1. neutral Ar atom interacting with a neutral Sb atom in vacuum, lowest electronic state found: scalar-relativistic r2SCAN ΔE from the lowest to the next-lowest electronic configuration found at R = 0.3 Å 0.61 eV, ΔE from the lowest to the next-lowest electronic configuration found at R = 0.35 Å 0.95 eV, ΔE from the lowest to the next-lowest electronic configuration found at R = 0.4 Å 0.01 eV, ΔE from the lowest to the next-lowest electronic configuration found at R = 0.5 Å 0.36 eV, ΔE from the lowest to the next-lowest electronic configuration found at R = 0.7 Å 0.88 eV, ΔE from the lowest to the next-lowest electronic configuration found at R = 0.8 Å 0.26 eV
2. dissociation step *Co(CH2CHCH)(CO)3 → *Co(CO)3 + *CH2CHCH on the (0001) facet of Co: harmonic transition-state theory on RPBE//rev-vdW-DF2 (remark: a ligand is bound by another atom than usual; the saddle is mainly another motion than the bond's breaking) log₁₀(k_−1/s⁻¹), reverse step, per site with θ = 1 for each reacting adsorbate, T = 300 °C 10.7
3. gas-phase dipolar dissociation e⁻ + GaH2(PH3) → GaH2⁻ + PH3⁺ + e⁻: B2GP-PLYP-D3(BJ)//ωB97X-D3(BJ) (remark: not checked against measurements) thermochemical onset at 0 K 9.11 eV
4. tBuOH adsorbed on hydroxylated α-Al2O3(0001), with 15.3 bridging OH per nm², coverage 0.73 per nm², intact: RPBE-D3//r2SCAN+rVV10 (remark: not checked against measurements) electronic adsorption energy ΔE_ads, exothermic negative -0.79 eV
5. molybdenum cluster (n = 2) on a monolayer MoSe2 support, unreacted with the surface: r2SCAN+rVV10 (remark: this method missed its lab check; rests on an intact structure that is metastable against reacting with the surface) energy of the heaped or upright form less the flat-lying form 0.15 eV
6. InGaZnO4 (amorphous, quench rate = 3 K/ps), 20 O atoms (those within 4 Å of the defect) at an O vacancy holding one H (charge +1; as H on metal; the missing O was bonded to 2 Ga and 1 Zn; nearest metals Ga at 1.8 Å, Ga at 2.0 Å, Zn at 2.7 Å, Zn at 2.9 Å and Zn at 3.2 Å): r²SCAN (remark: not checked against measurements; a learned potential made the glass; without the cell's charged background, about 0.2 eV higher per unit of positive charge) mean O 1s ΔBE (initial state, same atoms, defective minus defect-free) 0.06 eV
7. gaseous SiH2: PBE0-D3(BJ) electric dipole moment 0.16 D, ε_HOMO -6.89 eV, computed ΔE_HOMO-LUMO 3.77 eV, vibrational zero-point energy 30.5 kJ/mol, standard molar entropy S°_m(298 K) 208 J/(mol K), harmonic ν̃ of the most intense IR band 2042 1/cm
8. amorphous indium-gallium oxide (1:2 In:Ga), O atom (neighbours Ga at 1.85 Å (which has 3 O), In at 2.11 Å (6 O), Ga at 2.14 Å (6 O), In at 2.27 Å (6 O); 3.99 Å from the defect) at an O vacancy holding one H (charge 0; as H on metal; the missing O was bonded to 1 In and 2 Ga; nearest metals Ga at 1.6 Å, Ga at 1.7 Å, In at 2.9 Å, Ga at 3.1 Å and Ga at 3.2 Å): r²SCAN (remark: a learned potential made the glass; this form is never the stable one in HSE06) local s spin magnetization inside the PAW sphere 0.004 electrons, p contribution to the atom's net spin in its projector augmented-wave (PAW) sphere 0.055 electrons
9. gas-phase reaction Mg(OMe)2 + H2O → Mg(OH)(OMe) + MeOH: r2SCAN-D4//PBE0-D3(BJ) (remark: not checked against measurements; the saddle lies below the separated products; the reactants first form a complex; the barrier from the reactants' complex may be much higher) single-step enthalpy barrier at 298 K from separated reactants -93.0 kJ/mol
10. a-SiO2 (4.1 OH/nm²), C atom (in C4H12N2Sn; bonded to 3 H and N; one of 4 alike) of the adsorbed product of the step O-H* + O-Sn(NMe2)3* → (O)2Sn(NMe2)2* + HNMe2 (earlier: Sn(NMe2)4 binds at O-H and loses NMe2 as HNMe2), coverage 0.69 per nm²: PBEsol ΔSCF on r2SCAN+rVV10 geometries (remark: its lab check passed, but had no case like this; one small patch, and a learned potential made the glass; the surface is metastable, as it has a lower form; the product may have lower forms) carbon 1s ionisation energy referred to the adsorbate-free surface's vacuum level after calibration against a single measured line 291.59 eV
11. amorphous In-Ga-Zn oxide (In:Ga:Zn = 3:2:1), O vacancy holding one H (charge 0; with one electron trapped on metals): r²SCAN (remark: not checked against measurements; a learned potential made the glass; such forms are almost never the stable ones; most sites may ionize in a larger cell) average overall EPR linewidth (standard deviation) from In, Ga and H hyperfine interactions for 7 sites 277.6 mT, narrowest overall EPR linewidth (standard deviation) from In, Ga and H hyperfine interactions across 7 sites 64.7 mT, greatest overall electron spin resonance rms line width due to In, Ga and H hyperfine structure among 7 sites 525.6 mT, standard deviation (1σ) across 7 sites of the overall rms ESR linewidth from In, Ga and H hyperfine coupling 179.3 mT
12. beta-Si3N4, O-O pair (O_{i}–O_{i}), charge -2, C1 symmetry, local vibrational mode: the only one found about its light atoms, an asymmetric N-N-Si stretch: r²SCAN (remark: the defect has a further local mode, which wasn't calculated; may lie within the host's longitudinal optical band) harmonic wavenumber shift Δν for ¹⁵N-for-¹⁴N substitution at the defect's nitrogen atom -20.0 1/cm, harmonic mode shift Δν on ¹⁵N labelling of one ¹⁴N site 1.45 Å away from the defect N -10.5 1/cm
13. 2H-WS2 (space group P63/mmc), P on W's site: DD-RSH-CAM (remark: a further charge may be stable; this method missed its lab check) highest stable charge state 0.00 e
14. thermal ALD of CoSi2 on Si-terminated CoSi2(111) using CoCl2, Si2Cl6 and H2 in sequence, doses: 10 Pa for 2 s then 100 Pa for 10 s then 100 Pa for 10 s, with 5 s purges: a mean-field microkinetic model on optB88-vdW//rev-vdW-DF2 (worse than guessing on published processes) (remark: this model missed its lab check; growth from the precursor alone may be false; some by-products' volatility is assumed; saturation is unsure, as dense layers rebuild the surface; self-limited growth, off the film's composition) net growth per cycle of cobalt at a deposition temperature of 200 °C 0.87 atoms/nm², net growth per cycle of silicon at a deposition temperature of 200 °C 0.00 atoms/nm², net growth per cycle of cobalt at a deposition temperature of 300 °C 4.1 atoms/nm², net growth per cycle of silicon at a deposition temperature of 300 °C 0.00 atoms/nm², net growth per cycle of cobalt at a deposition temperature of 400 °C 5.1 atoms/nm², net growth per cycle of silicon at a deposition temperature of 400 °C 0.00 atoms/nm²
15. gas-phase reaction CrO2Cl2 → CrO2Cl + Cl: PBE0-D3(BJ) bond dissociation enthalpy, ΔH_298 284.1 kJ/mol, ΔrS(298 K, 1 bar) 149 J/(mol K)
16. one N atom replacing one O atom in amorphous In-Zn oxide (In:Zn atomic ratio 1:3), at an O site originally bonded to Zn at 1.95 Å, Zn at 1.99 Å, Zn at 2.04 Å, In at 2.08 Å, Fermi level at the conduction band minimum, against ½N2 and ½O2: r²SCAN (remark: a learned potential made the glass; not checked against measurements, and a related check on crystals missed; a single hole may be bound too weakly; one site in one model; may include the glass's own relaxation) energy of formation for charge state 0 4.59 eV